| compound | case | theory | remark | result |
|---|---|---|---|---|
| single molybdenum adatom at the B-type step edge, with its triangular microfacet, on iridium (111) | - | RPBE | the same calculation in r2SCAN+rVV10 missed its lab check on barriers | upper-terrace surface diffusion activation energy, hop mechanism 0.558 eV; barrier to adatom hopping along the ascending step edge, on the lower terrace side 0.743 eV; descent saddle-point energy for the hop mechanism, relative to the upper-edge adsorption site 0.525 eV; EES (hopping), descent saddle relative to terrace saddle 0.128 eV; activation energy for step descent via the exchange mechanism, starting at the upper edge 0.348 eV; EES (exchange), descent saddle relative to terrace saddle -0.050 eV |
| ZnO (space group P6_3mc) doped with 8.8×10²⁰ cm⁻³ of Sb replacing 2.08% of the Zn atoms | neutral dopants in a periodic supercell, lattice constants fixed at the undoped r2SCAN values, 3m site symmetry, without SOC | TASK on r2SCAN geometries | the same calculation in HSE06 missed its lab check; another form is close in energy, and other methods may prefer it | Burstein–Moss shift of the undoped host at the same electron concentration in the rigid-band approximation 1.097 eV; Drude effective mass of the dopant-free host with as many conduction electrons, modelled with rigid bands 0.432 m_e; bare plasma frequency ωp of the pristine host under rigid-band n-type doping to the same carrier density 1.68 eV |